Simulation summary

In the lab, SrAg2SiS4 (I-42m) shows a band gap of 2.08 eV (tetragonal). HSE06 predicts that SrAg2SiS4 (I-42m) has a theoretical band gap of 1.7 eV.

r²SCAN+D4 predicts that S₂O₃Cl₄ (P1) (non-spin-polarized) has an energy of formation of -0.7 eV/atom.

vdW-DF3-opt2 gives PdPtTe₃ (R3̄m) a net moment of 0.0 μB/atom.

r2SCAN predicts that Y₂Re₃Ru (R3̄m) has an energy of formation of -0.2 eV/atom.